Calculated properties

bare Pd(111) following oxygen adsorption, 22.9 × 10¹⁴ cm⁻² O added, removal of one surface atom as PdO(g), surface unit cell of 0.79 nm² | RPBE//r2SCAN+rVV10 (remark: not checked against measurements; a rebuilt layer, which a real surface needn't reach; an upper bound; its electronic state is in doubt; r2SCAN+rVV10's magnetism here may be an artefact) | removal energy of the most easily removed site found, with surface species providing any ligands: 3.55 eV
a-Ga2O3, reaction Ga-O + NH3 → Ga-NH2 + H-O of one molecule with one Ga-O bond, molecular precursor state at one 140° Ga–O–Ga bridge selected for a low transition state, bond to be broken 1.78 Å, 4 O on the attacked Ga, 2 Ga on the leaving O | r2SCAN+rVV10 (remark: a learned potential made the glass; other bonds change too) | net charge on the attacked Ga by Bader partitioning: 1.94 e | Bader charge on the leaving O atom: -1.32 e | q_Bader(N of the molecule): -1.33 e | transferred-H Bader charge: 0.47 e
free-standing (110) slab of tetragonal (P42/nmc) HfO2 with 2 cation layers, Miller indices based on a 3.6 × 3.6 × 5.2 Å unit cell, relaxed in-plane lattice constants, areas taken before relaxation, unpassivated | r2SCAN+rVV10 (remark: not checked against measurements; the film left that phase as it relaxed, and what it became depends on the search; the k-mesh can miss a band edge) | ionisation energy (mean of both faces): 8.75 eV | E_vac − E_CBM averaged over both faces: 3.15 eV | calculated band gap Eg (counting any surface states): 5.6 eV
solid Sn(C6H11S)4 (C6H11S has SMILES [S-]C1CCCCC1), molecular solid, P42/n, 2 f.u. per primitive cell | r2SCAN-D4//rev-vdW-DF2 (remark: the same calculation in rev-vdW-DF2 missed its lab check on differences between like compounds; melting and decomposition are ignored; this method overstates metal-organics' vapor pressures, on average over tenfold; a very soft mode may overstate the entropy and pressure) | log10 of the 175 °C saturation vapor pressure in Pa: 3.2
perovskite SrTiO3 with 4 Ba for Sr and 4 Hf for Ti in 8 formula units, one quasi-random cell, stress-free, space group Cc, pseudocubic axes a ≤ b ≤ c | PBEsol on r2SCAN+rVV10 geometries (remark: this method missed its lab check) | optical relative permittivity parallel to a: 5.18 | optical dielectric constant along the b axis: 5.16 | ε∞ along c: 5.16
interstitial H in the HfO2/Ge(001) interface region, d = 3.9 Å into Ge from interface 1, upper HfO2/Ge(001) face, 1-fold Ge coordination for q = +1, 1-fold for q = -1 | TASK (remark: one site in one model; includes a wider rearrangement of the stack; not converged with the cell's size; its depth differs with its charge; the same calculation in HSE06 missed its lab check) | effective correlation energy U (negative for negative-U behavior), charge state 0: -1.72 eV
surface-bound NH2 on the (100) facet of iridium, 1.19 nm² surface supercell | r2SCAN+rVV10//rev-vdW-DF2 (remark: the surface itself rearranges; a forced packing, past saturation) | mean formation energy per adsorbate at 14.3 per nm², against NH3(g) and H2(g): -0.03 eV
BaF2 in its bulk form (Fm-3m), etch reaction BaF2(s) + CO(g) → BaF2(CO)(g) | HSE06-D3(BJ)//r2SCAN+rVV10 (remark: only r2SCAN+rVV10 has a lab check's verdict) | energy of the overall reaction per atom removed: 3.80 eV
HfO2/SiO2 gate stack on Si0.75Ge0.25(001) biaxially strained to Si, Si atom (bonded to 1 O at 1.61 Å, 1 Br at 2.23 Å and 2 Ge at 2.36 to 2.37 Å; bonded to the added Br; 0.4 Å into the Si0.75Ge0.25 from the Si0.75Ge0.25/SiO2 interface at the channel's lower face) at a Si dangling bond (backed by two Ge and one O) with added Br (charge 0; 0.6 Å into the amorphous SiO2 from the Si0.75Ge0.25/SiO2 interface at the channel's lower face) in a stack | PBEsol ΔSCF on HSE06 geometries (remark: atoms' shifts narrowly missed their lab check; one small model of the interface; the alloy is an ordered stand-in; the frozen core made Si's shifts 12% too large in test molecules) | shift in the silicon 2p core-electron binding energy from its mean inside the pristine Si0.75Ge0.25: 1.52 eV | initial-state component of the Si 2p binding-energy shift, referenced to the average peak position inside the pristine Si0.75Ge0.25: 1.07 eV | final-state contribution to the Si 2p binding-energy shift relative to the mean line inside defect-free Si0.75Ge0.25: 0.45 eV
hydrogen-passivated germanium (111) surface, reaction SiCl2(g) + H* → SiHCl2* (insertion in a surface bond) at a surface Ge atom, surface cell area 1.25 nm² | transition-state theory on ωB97M-V//r2SCAN+rVV10 with a CCSD(T) cluster correction (remark: not checked against measurements) | log10 of the rate in s⁻¹ per unoccupied site for gas-phase reactant at 1 Torr crossing the barrier at 300 °C: -1.5 | log10 of the rate in s⁻¹ per unoccupied site for gas-phase reactant at 1 Torr crossing the barrier at 400 °C: -1.0 | log10 of the rate in s⁻¹ per unoccupied site for gas-phase reactant at 1 Torr crossing the barrier at 500 °C: -0.7 | log10 of the rate constant in s⁻¹ from the adsorbed state at 300 °C: 7.1 | log10 of the rate constant in s⁻¹ from the adsorbed state at 400 °C: 7.8 | log10 of the rate constant in s⁻¹ from the adsorbed state at 500 °C: 8.4
bare InAs (110) substrate, surface In atom (bonded to 3 As, and to C of the adsorbate; 0.1 Å below the adsorbate-free surface's top heavy atom) beside the adsorbed product of the step ZnEt2 → ZnEt* + Et*, θ = 0.64 nm⁻² | r2SCAN+rVV10 (remark: the product may have lower forms) | shortest In–As bond: 2.64 Å | maximum In–As bond length: 2.80 Å | interatomic distance of the In-C bond (substrate to adsorbate): 2.19 Å
unpassivated clean GaSb(110) surface, reaction CCl4(g) → CCl3* + Cl* (dissociative adsorption; CCl3 goes to the Sb atom and Cl to the Ga atom) at two bonded surface atoms (bare Ga and bare Sb), surface cell area 1.58 nm² | r2SCAN+rVV10 (remark: not checked against measurements) | ΔE_ads before reaction (negative if bound): -0.43 eV | reaction energy from separated reactants to product: -2.11 eV
bare Ru(0001), band of the in-plane vibration of H bonded to three Ru (mixed with the up-and-down vibration of H bonded to three Ru; the higher in wavenumber of 2 such; 3 modes per cell) at the reacting site after the step SiH3* → SiH2* + H* (earlier: SiH4 dissociates at its bond to H), 1.0 nm² cell | PBEsol (remark: such values missed their lab check in r2SCAN+rVV10; other bonds also changed, which the equation doesn't show; the product may have lower forms) | intensity-weighted centroid of the harmonic frequencies: 776 cm-1
the aqueous reaction H2O2 + Si(OH)3(Ge(SiH3)3) → H2O + Si(OH)3(OGe(SiH3)3), undissociated molecules at 1 mol/L in pure water, no explicit solvent | PBE0-D3(BJ)/SMD//B3LYP-D4 (remark: checked against only a few measurements) | ΔG at 25 °C: -419.6 kJ/mol
α-quartz SiO2 (10-10) slab, vicinal silanol coverage 7.6 nm⁻², etch step (*O)Si(OH)3 + H2O(g) → *OH + Si(OH)4(g) (H2O breaking the last Si-O back bond, with a neighbouring group of the surface as the proton's relay; once the site has reacted with 2 H2O), 1.31 nm² supercell | r2SCAN+rVV10 (remark: not checked against measurements) | energy of adsorption before reaction (negative = favourable): -0.82 eV | energy of reaction for infinitely separated reactants and products: 0.84 eV | overall reaction energy at the best site identified (reactants and products both separated): 0.78 eV | relative energy of the adsorbed product state (separated reactants = 0): -0.32 eV | E_des of the gaseous product: 1.16 eV
H-terminated Si(111) with one H per top-layer Si atom, etch step Cl2(g) → Cl (on a further Si) + Cl (on a further Si), with the surface's Si-Si and Si-Si parted, and Si-H formed (the first reaction of Cl2 near the Si-Si back bond of (*Si)2SiCl2; once the site has reacted with 1 HCl), surface unit cell of 1.15 nm² | r2SCAN+rVV10 (remark: not checked against measurements) | adsorption energy of the reactant in the initial state, negative when bound: -0.25 eV | reaction energy relative to the separated reactants: -1.01 eV
amorphous InGaZnO4, Ga atom (with a share of the trapped electrons; neighbours O at 1.91, 1.98 and 1.98 Å; nearest metal Ga at 2.54 Å; 1.79 Å from the defect) at an O vacancy holding one H (charge -1; as H on metal; the missing O was bonded to 1 In and 2 Ga; nearest metals Ga at 1.7 Å, Ga at 1.8 Å, In at 2.4 Å, Zn at 2.8 Å and Zn at 3.2 Å) | HSE06 on r2SCAN geometries (remark: such values missed their lab check; a learned potential made the glass; metals trap two of the electrons, and in HSE06 such forms are almost never as stable as charge +1) | ⁷¹Ga NMR quadrupolar coupling parameter C_Q: -28.7 MHz | quadrupolar asymmetry: 0.38
amorphous In-Ga-O with In:Ga = 2:1, O atom (bonded to 1 In and 2 Ga; 2.87 Å from the defect) at an O vacancy holding two H (charge +2; as one H on metal and a hydroxyl; the missing O was bonded to 2 In and 2 Ga; nearest metals Ga at 1.9 Å, In at 2.2 Å, In at 2.3 Å, Ga at 3.3 Å and Ga at 3.5 Å) | HSE06 on r2SCAN geometries (remark: such values missed their lab check; a learned potential made the glass) | ¹⁷O NMR quadrupolar coupling parameter C_Q: 5.40 MHz
unsupported 10-cation-layer slab model of the rutile (P42/mnm) TiO2 (001) surface, 2×2 slab, both faces treated alike, 2 × (2 N substituting 3 O) per face, per 84 Å² cell | r2SCAN+rVV10 (remark: not checked against measurements) | surface stress fxx (x along the 9.17 Å cell edge, tensile > 0): -0.08 N/m | diagonal component of the surface stress tensor perpendicular to the 9.17 Å lattice vector (tension taken as positive): 1.84 N/m | absolute value of the shear surface stress τxy with x parallel to the 9.17 Å lattice vector: 0.92 N/m
ZrO2 + 6.25 at.% La (cation basis), orthorhombic Pbca, antipolar, with 1.56% of O sites empty to balance the dopant charge, epitaxially strained to the (001) plane of the polar phase at +3% biaxial strain, in its own lowest-energy orientation, single Zr30La2O63 SQS | r2SCAN+rVV10 | La effective coordination number: 6.4 | d_mean(La), bond length: 2.412 Å | Zr effective coordination number: 6.6 | d_mean(Zr), bond length: 2.166 Å | O effective coordination number: 3.3 | d_mean(O), bond length: 2.169 Å
a-TiSi2O6, reaction Si-O + NH3 → Si-NH2 + H-O of one molecule with one Si-O bond, for cleavage of one 1.61 Å bond chosen for its low final-state energy, with attack on Si bound to 4 O and the leaving O bridging 1 Si and 1 Ti at 159° | r2SCAN on r2SCAN+rVV10 geometries (remark: not checked against measurements; a learned potential made the glass; other bonds change too; the search is unsure in glasses with a metal; includes a lasting rearrangement of the glass) | energy of the pre-reaction complex relative to the gas-phase molecule and the bare glass: -0.36 eV
cubic Y2O3 (Ia-3), Co on Y's site, on the Y site with 6 O neighbours at a mean 2.28 Å, net spin 3 μB at charge -1 and 2 μB at charge -2, in a metastable form at charge -1 | HISS (remark: such values missed their lab check) | vertical optical ionization energy, electron to the conduction band, initial charge state -2: 2.27 eV
bare Ni(111) slab, C atom (in C2H5; bonded to 2 H and C, and to 3 Ni of the surface) of the adsorbed product of the step ZnEt2 → ZnEt* + Et*, θ = 1.20 nm⁻² | PBEsol ΔSCF on r2SCAN+rVV10 geometries (remark: not checked against measurements; the product may have lower forms) | C 1s CLS (reference: C bonded to 3 H and C in gas-phase Et2Zn, work function φ of the adsorbate-free surface added): -0.93 eV
reaction Ti(C6H6)2* → Ti(cyclo[CCHCHCHCHCH])(C6H6)* + H* on Si-terminated C54-TiSi2(111) precovered with 13.2 H per nm², 1.82 nm² surface supercell | harmonic transition-state theory on optB88-vdW//rev-vdW-DF2 (remark: the same calculation in rev-vdW-DF2 missed its lab check on clean surfaces' barriers; the surface itself rearranges; the layer rearranges into a lower form than its reference; the layer has a lower arrangement that the search missed; counts from the reactant's rearranged layer; the search may have missed a lower arrangement of the layer; may include a further rebuilding of the surface; may be too fast, as any rise to the separated fragments isn't counted) | log10 of the rate constant of the forward reaction in s⁻¹ at 200 °C: 2.7 | log10 of the rate constant of the forward reaction in s⁻¹ at 300 °C: 4.3 | log10 of the rate constant of the forward reaction in s⁻¹ at 400 °C: 5.5